First-principles data

With hybrid DFT (HSE06), we obtain for trigonal AlCaF6In (space group P312) a calculated Eg of 5.24 eV.
Calculations on B20 GaPd (fixed PdAl cell) with hybrid DFT (HSE06) yield a calculated Eg of 0.00 eV.